transition-state theory on PBEsol with r2SCAN+rVV10's prefactor gives a single Cu atom adsorbed on Cu(111) (remark: the same calculation in r2SCAN+rVV10 missed its lab check on barriers; only a scale, as the barrier is under 3 kT) a surface-diffusion hop rate per path, lowest-barrier direction, 25 °C of 2e+11 s⁻¹, a surface-diffusion hop rate per path, lowest-barrier direction, 100 °C of 3.2e+11 s⁻¹, a surface-diffusion hop rate per path, lowest-barrier direction, 250 °C of 5.4e+11 s⁻¹ and a surface-diffusion hop rate per path, lowest-barrier direction, 400 °C of 7.2e+11 s⁻¹.